Ga3Ir2Y2 (C2/m, no. 12)
functional: DFT (r2SCAN)
N(EF) including spin-orbit coupling: 0.44 per eV per atom